- amorphous Al2O3 with 7.2 OH per nm², surface O atom (bonded to 3 Al; accepting an H bond from O; 2.9 Å below the adsorbate-free surface's top heavy atom) beside intact adsorbed thiophene, coverage 0.90 per nm²: r2SCAN on r2SCAN+rVV10 geometries (remark: one small patch, and a learned potential made the glass; the surface is metastable, as it has a lower form; a bond of the surface opens) Bader charge on O in the ground state -1.62 e, Bader charge on O in the core-hole state, including the charge of the hole -0.94 e
- α-quartz SiO2 in #154, F_i, defect charge of +1: r²SCAN (remark: metastable, as the same atoms form a lower defect; a lower, rearranged state exists) Bader atomic charge at a single O site (distance to defect centre: 1.5 Å) -0.81 e, Bader atomic charge at a single O site (distance to defect centre: 2.4 Å) -1.57 e, average Bader charge of 2 Si atoms 2.6 Å from the defect center 3.21 e, average Bader charge of 2 O atoms 2.6 Å from the defect center -1.60 e, Bader atomic charge at a single Si site (distance to defect centre: 2.7 Å) 3.23 e, average Bader charge of 2 O atoms 2.8 Å from the defect center -1.61 e
- m-HfO2, Li_i, defect charge of +1: r²SCAN Bader atomic charge at a single O site (distance to defect centre: 4.4 Å) -1.34 e